Simulation summary

HSE06+D3(BJ)//r2SCAN+rVV10 gives a 2-atom Nb cluster on monolayer WS2 (lowest form found, unreacted with the surface) (remark: the same calculation in r2SCAN+rVV10 missed its lab check) a binding energy per atom relative to free atoms (positive = bound) of 3.28 eV.

r2SCAN+rVV10 gives the reaction O-Al(iBu)2* + H2O → O-Al(iBu)(OH)* + isobutane (co-reactant's ligand exchange; following O-H* + Al(iBu)3 → O-Al(iBu)2* + isobutane; the grafted Al is bonded to one O and one OH of the surface) on α-cristobalite SiO2(101) with 4.9 single silanols per nm² (1.63 nm² cell) a transition-state ν_imag (lower bound) of 1110 1/cm.

r2SCAN predicts that vanadium replacing Ni in Ni3Si (No. 221) has a q_Bader(V) of 1.09 e, a V magnetic moment of 0.9 μB, a relaxation volume ΔV_rel of 4.3 Å³, a shortest V-Ni interatomic distance of 2.45 Å and a shortest V-Si interatomic distance of 2.56 Å.

G0W0@ωB97X-D3(BJ)//ωB97X-D3(BJ) gives gaseous AlH3(SMe2) (name: (dimethyl sulfide)trihydridoaluminium) a binding energy of occupied level 1 counted down from the HOMO, degenerate levels counted once of 10.3 eV.

binary-encounter-Bethe (BEB) theory on Hartree-Fock orbitals with an ωB97M-V threshold gives gaseous Al(vinyl)3 (name: trivinylaluminium) (remark: not checked against measurements) an electron collisional ionisation rate coefficient in a Maxwellian plasma with kT_e = 2 eV of 6.5e-16 m³/s, an electron collisional ionisation rate coefficient in a Maxwellian plasma with kT_e = 3 eV of 4.8e-15 m³/s and an electron collisional ionisation rate coefficient in a Maxwellian plasma with kT_e = 5 eV of 2.9e-14 m³/s.

r2SCAN+rVV10//rev-vdW-DF2 predicts that the reaction IrCp(CO)2* + H* → Ir(CO)2* + CpH* on Ir(100) (remark: the same calculation in rev-vdW-DF2 missed its lab check; an adsorbate's ring lies on the surface, and has nearly left its metal; the path may rise further; only an estimate, as no saddle converged) has an activation energy relative to the separately adsorbed reactants of 1.20 eV.

r2SCAN+rVV10 predicts that the reaction SnH3* + H* → SnH2* + H2(g) (elimination from an adsorbed fragment; the group's H leaves with the other site's H) at the two atoms of one dimer (Ge-SnH3 and Ge-H) on H/Ge(001)-(2×1), H-covered everywhere but the reaction site (A = 2.56 nm² per surface cell) (remark: not checked against measurements) has an E_act of 1.64 eV.

HSE06 on r2SCAN geometries gives an O atom (bonded to 3 Ga; 3.08 Å from the defect) (the lower in coupling of 2 such) at an O vacancy holding one H (charge +1; as H on metal; the missing O was bonded to 3 Ga; nearest metals Ga at 1.6 Å, Ga at 2.8 Å, Ga at 3.0 Å, Ga at 3.1 Å and Ga at 3.3 Å) in Ga2O3 with an amorphous structure (remark: such values missed their lab check; a learned potential made the glass) a nuclear quadrupole coupling constant C_Q of ¹⁷O of 5.44 MHz.

HSE06-D3(BJ)//r2SCAN+rVV10 gives the reaction O-H* + ZnEt2 → O-ZnEt* + C2H6 (first ligand exchange) on hydroxylated monoclinic ZrO2(-111) with 2.3 terminal OH, 2.3 bridging OH and 2.3 H2O per nm² (A = 1.33 nm² per surface cell) (remark: not checked against measurements) an E_ads of the unreacted molecule (negative = bound) of -1.08 eV and a reaction energy for the lowest-energy site found, between separated reactants and separated products of -1.98 eV.

HISS + one-dimensional multiphonon theory with HSE06 coupling predicts that the complex formed by interstitial H and Ge replacing Si in beta-N4Si3 (net magnetization 0 μB (q = +1), 1 μB (q = 0)) (remark: it has rearranged away from the named sites; one charge is never the lowest (negative U); one vibration describes it poorly; such values missed their lab check badly, and real capture can be far faster) has a direct MPE hole capture cross section at room temperature (initial charge 0) of 3.2e-20 cm².

HISS predicts that H interstitial near the interfaces of ZrO2 on SiO2 on Si(001) (2.4 Å into the amorphous ZrO2 from interface 2, the first interface of SiO2 with ZrO2, bonded to 1 O at charge +1, bonded to 2 Zr at charge -1, Fermi level at the VBM of Si, against H2 molecules) (remark: one site in one model; not checked against measurements) has an E_f (q = -1) of 0.93 eV.

r2SCAN gives one impact of a neutral 15 eV Ar atom on uncovered GaN(10-10) substrate (impacting along the normal, in-plane distances 1.79 Å from the uppermost N and 1.80 Å from Ga 0.3 Å below the top, at 0 K, when the force on the projectile peaks) (remark: not checked against measurements; one trajectory, not a mean) an E_pot relative to the resting slab plus the isolated projectile of 10.07 eV.

LAK on r2SCAN geometries predicts that an In atom (bonded to 5 O; 3.15 Å from the defect) at an O vacancy (charge +2; the missing O was bonded to 4 In; nearest metals In at 2.0 Å, In at 2.3 Å, In at 2.5 Å, In at 2.6 Å and In at 3.1 Å) in amorphous phase of In-Ga-Zn-O with 4:1:1 cation stoichiometry (remark: such values missed their lab check, which had only other elements; a learned potential made the glass; includes a lasting rearrangement of the glass) has a C_Q (e²qQ/h) of ¹¹⁵In of 344 MHz.

r2SCAN ΔSCF gives the nearest metal to an H on metal at an O vacancy holding two H (charge +2) in a-InGaO (In:Ga = 2:1) (remark: not checked against measurements; a learned potential made the glass; some sites include a lasting rearrangement of the glass) a Ga 2p binding energy shift scatter (1σ, 5 sites where the selected atom is Ga) of 0.24 eV.

rev-vdW-DF2 gives the reaction Al(EtCp)I2* → Al(EtCp)I* + I* on Al-terminated Ni2Al3(10-11) a length of the breaking Al-I bond in the transition state of 3.30 Å, a magnitude of the imaginary frequency at the transition state in the rigid-slab approximation of 25 1/cm, a Bader charge on the adsorbate in the transition state (net) of -2.46 e and a zero-point energy correction to the forward activation energy of -0.01 eV.

PBEsol on rescaled r2SCAN geometries gives the Ni-O pair (Ni on Mo's site and interstitial O) in Mo (Im-3m) (108-site supercell) (remark: not checked against measurements; the interaction reaches far, so further shells and periodic images may matter; only an order of magnitude, with no vibrational entropy) a common logarithm of the equilibrium pair formation constant at 100 °C (pairs over the product of unbound solutes, each normalised per host atom, at infinite dilution) of 16.0 and a common logarithm of the equilibrium pair formation constant at 400 °C (pairs over the product of unbound solutes, each normalised per host atom, at infinite dilution) of 9.0.

B3LYP-D4/C-PCM predicts that the aqueous cleavage of the Si-O bond of Si(OH)2-O in the ring Si(OH)2O(Si(OH)2O) (a cluster model of strained SiO2) by H3PO4 (with 3 extra explicit water molecules and 1 M etchant, via an associative route) (remark: this method missed its lab check) has a G(top) − G(bottom) at 25 °C for the two points that set the ωB97M-V barrier of 3.0 kJ mol⁻¹.

r2SCAN+rVV10 gives the reaction OH* + HCOOH → O2CH* + H2O (surface group's replacement) on hydroxylated monoclinic HfO2(-111), with 2.3 terminal OH and 2.3 bridging OH per nm² (1.31 nm² cell) a Δμ_⊥ per cell after the step vs. the surface before it (positive outward, any gas product removed) of 0.14 e Å.

r2SCAN-D4//ωB97X-D3(BJ) predicts that the gas-phase oxidative addition Rh(EtCp) + H2O → RhH(EtCp)(OH) (remark: the same calculation in ωB97M-V missed its lab check on activation energies) has an activation enthalpy at 298 K relative to the separated reactants on the triplet surface of -10.2 kJ mol⁻¹.

r2SCAN with half a core hole predicts that an O atom (neighbours Zn at 1.93 Å (which has 4 O), Zn at 1.96 Å (4 O), Zn at 1.99 Å (5 O), Zn at 2.10 Å (5 O)) in amorphous Ga-Zn oxide (Ga:Zn = 1:5) (defect-free, quenched sample 3, 1 eV broadening, energy scale calibrated to ZnO's measured peak) (remark: such values missed their lab check; a learned potential made the glass) has a X-ray absorption onset E_onset at the O K edge (0.25 Mb criterion) of 531.90 eV, a centre of gravity of the oxygen K-edge X-ray absorption spectrum over 528–548 eV of 539.00 eV, a 1st peak energy in O K-XANES (of 3 peaks) of 535.1 eV, an O K-edge NEXAFS peak energy (2nd peak out of 3) of 537.8 eV and an energy of the 3rd of 3 peaks in the O K-edge XAS spectrum of 546.4 eV.

PBE0-D3(BJ)//ωB97X-D3(BJ) gives the gas-phase protolysis BCl3 + (CH3)3CNH2 → BCl2NHC(CH3)3 + HCl (remark: the same calculation in ωB97M-V missed its lab check on activation energies) an enthalpy of the singlet transition state relative to the separated reactants at 298 K of -7.6 kJ mol⁻¹.

HSE06 ΔSCF on r2SCAN+rVV10 geometries predicts that a surface O atom (bonded to H and 2 Al; donating an H bond to O; 3.4 Å below the adsorbate-free surface's top heavy atom) beside intact adsorbed Hf(MeCp)2Me(OMe) on amorphous Al2O3 with 7.2 OH per nm² (coverage 0.45 per nm²) (remark: its lab check passed, but had no case like this; one small patch, and a learned potential made the glass; the surface is metastable, as it has a lower form; a bond of the surface opens) has an O 1s binding energy (referenced to the vacuum level of the adsorbate-free surface, calibrated to one measured line) of 536.77 eV and an O 1s relative binding energy (substrate line set to zero) of 0.78 eV.

optB88-vdW//rev-vdW-DF2 gives the reaction Ni(CH2CHCH2)(Cp)* → Ni(CH2CHCH)(Cp)* + H* on Ni-terminated δ-Ni2Si(100) (axes b < a < c) precovered with 1.9 CH2CHCH2 per nm² (1.05 nm² cell) (remark: the same calculation in rev-vdW-DF2 missed its lab check on clean surfaces' barriers; the layer rearranges into a higher form than its reference, and a lower one may exist) a transition-state energy relative to the gas-phase reactant of -1.20 eV.

r2SCAN+rVV10 on r2SCAN geometries gives decohesion between adjacent (110) planes in NSc (No. 225) (scandium and nitrogen in the top layer of each fracture surface, split between planes spaced 1.59 Å apart) (remark: not checked against measurements) a relaxed W_sep (1×1 cell, total for the two surfaces) of 6.40 J/m^2, an unrelaxed work of separation (both surfaces combined) of 7.15 J/m^2 and an ideal cleavage strength (rigid separation, estimated at the opening where the r2SCAN stress peaks) of 43.4 GPa.

BEEF-vdW on rev-vdW-DF2 geometries gives an ordered monolayer of the carboxylic acid C5H10O2 (R-COOH → RCOO* + ½ H2, R = butyl) on bare Cu(110) surface (3.72 molecules/nm², 1 per cell) (remark: this kind of calculation missed its lab check; such changes were mostly too negative; a thicker slab binds a little more weakly) a work function difference (coated minus uncoated) of -0.14 eV.

LDA predicts that perovskite (SrTiO3)_8 containing 1 Sr-site Ba and 1 Ti-site Hf (one quasi-random cell, stress-free, space group R3, pseudocubic axes a ≤ b ≤ c, single domain at 0 K and fixed strain) (remark: the same calculation in r2SCAN+rVV10 missed its lab check; seems to include a switch that may be irreversible; the cell is polar, so this may be a frozen ferroelectric's response; omits the quantum motion that keeps real SrTiO3 non-polar) has a c-axis large-signal dielectric constant κ for a ±1 MV/cm field swing of 206, a ΔP_c at 1 MV/cm (E ∥ c, stiffer sense) of 7.00 μC/cm², a stored energy density at 1 MV/cm along c (stiffer field polarity) of 3.11 J/cm³, a polarization change ΔP from 0 to 1 MV/cm along the softer of the ±c directions of 29.24 μC/cm² and a c-axis energy storage density (ESD) at 1 MV/cm for the softer polarity of 8.68 J/cm³.

HSE06 on r2SCAN geometries predicts that an In atom (bonded to 6 O; 3.24 Å from the defect) at interstitial H (charge +1; as a hydroxyl; nearest metals Zn at 2.5 Å, Zn at 2.5 Å, Zn at 2.6 Å, In at 2.7 Å and In at 3.2 Å) in amorphous phase of In-Ga-Zn-O with 2:1:3 cation stoichiometry (remark: such values missed their lab check, which had only other elements; a learned potential made the glass; includes a lasting rearrangement of the glass) has a C_Q (e²qQ/h) of ¹¹⁵In of 205 MHz.

TASK on r2SCAN geometries gives C-doped GaAlAs2 (P-4m2, 3.12% of As sites substituted, 6.8×10²⁰ cm⁻³) (periodically doped ordered alloy, neutral impurities, r2SCAN cell parameters from before doping, excluding SOC) (remark: the same calculation in HSE06 missed its lab check) an optical effective mass m*_opt (undoped host, rigid bands, same hole concentration) of 0.479 m0 and an unscreened intraband plasma energy ħω_p of the dopant-free host with the Fermi level rigidly shifted to the same hole density of 1.40 eV.

ωB97M-V//ωB97X-D3(BJ) predicts that the ligand redistribution ReF6(g) + AlI3(g) → ReF5I(g) + AlFI2(g) has a quantum tunnelling correction factor at 100 °C from the Eckart model for the highest transition state of 1, a quantum tunnelling correction factor at 200 °C from the Eckart model for the highest transition state of 1, a quantum tunnelling correction factor at 300 °C from the Eckart model for the highest transition state of 1 and a quantum tunnelling correction factor at 400 °C from the Eckart model for the highest transition state of 1.

PBEsol ΔSCF on r2SCAN geometries gives the complex formed by interstitial H and Te replacing P in GaP (charge 0, atom: Ga with 1 H at 1.62 Å, 3 P at 2.34 Å and 1 Te at 3.03 Å, 1.6 Å from the defect) (remark: such values missed their lab check, which had only other elements; one k-point can split like atoms by about 0.3 eV) a Ga 2p BE shift vs. pristine crystal of -0.43 eV.

LAK on r2SCAN geometries predicts that an In atom (bonded to 5 O; 3.23 Å from the defect) at interstitial H (charge -1; as a hydroxyl; nearest metals Zn at 2.5 Å, Zn at 2.6 Å, Zn at 2.7 Å, In at 2.9 Å and Zn at 3.2 Å) in a-InZnO (In:Zn = 1:1) (remark: such values missed their lab check, which had only other elements; a learned potential made the glass; it may ionize in a larger cell; metals trap two of the electrons, and in HSE06 such forms are almost never as stable as charge +1) has a C_Q (e²qQ/h) of ¹¹⁵In of 222 MHz.

r2SCAN+rVV10 predicts that the etch step (*NH)(*O)SiF2 + HF(g) + H2O(g) → (*NH)SiF3 + *OH + H2O(g) (HF breaking the Si-O back bond, with H2O as the proton's relay; once the site has reacted with 1 HF) on amorphous Si2N2O surface with 1.7 NH2/nm², 3.4 OH/nm² and 3.4 NH/nm² (Si site (starting bonds F 1.58, F 1.60, O 1.62, N 1.68 Å) whose 1.62 Å bond is broken, cell area 1.18 nm²) (remark: not checked against measurements; a better way to the gas may need less; its edge-sharing tetrahedra may be unusually reactive; one patch of a glass that a learned potential made; one site of one small amorphous model; the surface is metastable, as it has a lower form) has an energy required to desorb the volatile reaction product of 0.60 eV.